Calculated properties

| crystal | space group | theory | remark | enthalpy of mixing ΔH_mix from the P63/mmc end members BaAgP and BaLiP [meV atom⁻¹] |
|---|---|---|---|---|
| Ba4Li3AgP4 | Imm2 | SCAN0 | doubtful: it includes the strain energy of another functional's geometry | -0.923 |